{"compound": "hydroxylated monoclinic HfO2(001), with 7.6 bridging OH per nm²", "system": "band of the antisymmetric Hf-O stretch of OH bonded to two Hf (mixed with the bend of OH bonded to two Hf; symmetric Hf-O stretch of OH bonded to two Hf; 3 modes per cell) at the reacting site before the step O-H* + MoO2Cl2 → O-MoO2Cl* + HCl, 1.1 nm² cell", "method": "rev-vdW-DF2", "remark": "such values missed their lab check in r2SCAN+rVV10; less sure, as it couples to atoms that were held", "intensity-weighted mean harmonic frequency [cm^-1]": 503}
{"compound": "α-cristobalite SiO2(101) with a single-silanol density of 4.9 nm⁻²", "system": "band of the Si-O stretch of O bonded to Ru and Si (one mode per cell) at the reacting site after the step O-H* + RuCp2 → O-Ru(C5H5)* + CpH, A_cell = 1.6 nm²", "method": "PBEsol", "remark": "such values missed their lab check in r2SCAN+rVV10; the product may have lower forms", "harmonic frequency ω [cm^-1]": 989}
{"compound": "zinc-blende InP", "space_group": "F-43m", "system": "O on P's site, charge 0, Td symmetry, local vibrational mode: the only one, 3-fold degenerate, in a phonon gap", "method": "PBEsol at r²SCAN's lattice", "remark": "its lab check passed, but had no case like this; may depend on the cell's size and k-points", "harmonic frequency ω [cm^-1]": 252}
{"compound": "amorphous InGaZnO4 slab bearing 6.9 OH per square nanometer of surface", "system": "band of the O-H stretch of hydrogen-bonded OH bonded to two Zn (one mode per cell) at the reacting site before the step O-H* + O-AlMe2* → (O)2AlMe* + CH4 (earlier: AlMe3 monomer binds at O-H and loses Me as CH4), A_cell = 1.2 nm²", "method": "rev-vdW-DF2", "remark": "such values missed their lab check in r2SCAN+rVV10; one small patch, and a learned potential made the glass", "harmonic frequency ω [cm^-1]": 3361}
{"compound": "NH2/NH-terminated β-Si3N4(10-10) (4.5 NH2 nm⁻², 4.5 NH nm⁻²)", "system": "band of the C-H stretch of CH3 bonded to N (the higher in wavenumber of 2 such; one mode per cell) at the reacting site after the step N-H* + Hf(NMe2)4 → N-Hf(NMe2)3* + HNMe2, A_cell = 1.3 nm²", "method": "PBEsol", "remark": "such values missed their lab check in r2SCAN+rVV10; the product may have lower forms", "harmonic frequency ω [cm^-1]": 2977}
{"compound": "β-Ga2O3", "system": "(Ti_Ga + H_i) complex, charge +1, at a 6-fold site of Ga, C1 symmetry, local vibrational mode: the 2nd highest of 2, a bend or wag of H across its bond to O", "method": "r2SCAN", "harmonic frequency ω [cm^-1]": 1124, "harmonic frequency ω with an O atom 0.98 Å away from the defect's H labeled as ¹⁸O instead of ¹⁶O [cm^-1]": 1122}
{"compound": "clean Ir(111)", "system": "band of the C-C stretch of CH3 bonded to C (2 modes per cell) at the reacting site before the step ZnEt* → Zn* + Et* (earlier: ZnEt2 dissociates at its bond to Et), A_cell = 1.0 nm²", "method": "PBEsol", "remark": "such values missed their lab check in r2SCAN+rVV10", "intensity-weighted mean harmonic frequency [cm^-1]": 1012}
{"compound": "clean GaAs(110) slab", "system": "band of the rock of CH3 bonded to N (the lower in wavenumber of 2 such; 3 modes per cell) at the reacting site after the step SiMe3(NMe2) → SiMe3* + NMe2*, A_cell = 1.4 nm²", "method": "rev-vdW-DF2", "remark": "the product may have lower forms", "intensity-weighted mean harmonic frequency [cm^-1]": 1073}
{"compound": "cubic In2O3", "system": "(Ge_In + N_O) complex, charge +3, C1 symmetry, local vibrational mode: the 2nd highest of 2, mainly a stretch of Ge-N", "method": "HSE06 at r²SCAN's lattice", "remark": "its lab check passed, but had no case like this", "harmonic frequency ω [cm^-1]": 696}
{"compound": "zinc-blende GaP", "system": "(N_P + Zn_Ga) complex, charge -1, C3v symmetry, local vibrational mode: the highest of 2, 2-fold degenerate", "method": "RPBE at r²SCAN's lattice", "harmonic vibrational frequency (64-site supercell, single k-point) [cm^-1]": 514}
{"compound": "diamond-cubic Ge", "space_group": "Fd-3m", "system": "B on Ge's site next to interstitial O, at the measured lattice, charge -1, C1 but nearly Cs symmetry, local vibrational mode: the highest of 5, shared by the defect's O and B", "method": "r2SCAN", "harmonic frequency ω [cm^-1]": 1137, "harmonic vibrational frequency (64-site supercell, single k-point) [cm^-1]": 1152, "harmonic LVM frequency for ¹⁰B instead of ¹¹B at the defect B site [cm^-1]": 1164, "harmonic vibrational frequency with ¹⁸O substituted for ¹⁶O at the defect O atom [cm^-1]": 1104}
{"compound": "clean Rh(111)", "system": "band of the in-plane vibration of H bonded to three Rh (the lower in wavenumber of 2 such; one mode per cell) at the reacting site before the step Cl* + H* → HCl (earlier: HCl dissociates at a bond to H), A_cell = 1.0 nm²", "method": "rev-vdW-DF2", "remark": "such values missed their lab check in r2SCAN+rVV10", "harmonic frequency ω [cm^-1]": 717}
{"compound": "hydroxylated wurtzite ZnO(0001) slab carrying 5.6 bridging OH groups per square nanometer", "system": "band of the Zn-O stretch of O bonded to Mo and Zn (2 modes per cell) at the reacting site after the step O-H* + MoO2Cl2 → O-MoO2Cl* + HCl, A_cell = 1.1 nm²", "method": "r²SCAN+rVV10", "remark": "such values missed their lab check in r2SCAN+rVV10; the slab has an unscreened polarization field; the product may have lower forms", "intensity-weighted mean harmonic frequency [cm^-1]": 424, "vibrational wavenumber in the harmonic approximation with hydrogen exchanged for deuterium [cm^-1]": 424}
{"compound": "clean Mo(110)", "system": "gain peak (mostly the scissor of CH2 bonded to three Mo) in the infrared difference spectrum (after less before, reacting groups only, field normal to the surface, 20 cm-1 line width) of the step Me* → CH2* + H* (earlier: Me is adsorbed alone), A_cell = 1.1 nm²", "method": "r²SCAN+rVV10", "remark": "such values missed their lab check in r2SCAN+rVV10; the product may have lower forms", "harmonic frequency ω [cm^-1]": 1408}
{"compound": "clean Ru(0001)", "system": "band of the antisymmetric C-H stretch of CH2 bonded to C and three Ru (one mode per cell) at the reacting site after the step ZnEt* → Zn* + Et* (earlier: ZnEt2 dissociates at its bond to Et), A_cell = 1.0 nm²", "method": "r²SCAN+rVV10", "remark": "such values missed their lab check in r2SCAN+rVV10; the product may have lower forms", "harmonic frequency ω [cm^-1]": 2402, "vibrational wavenumber in the harmonic approximation with hydrogen exchanged for deuterium [cm^-1]": 1772}
{"compound": "hexagonal La2O3", "system": "(Y_La + H_i) complex, charge -1, Cs symmetry, local vibrational mode: the highest of 4", "method": "HSE06 at r²SCAN's lattice", "harmonic vibrational frequency (70-site supercell, single k-point) [cm^-1]": 1038}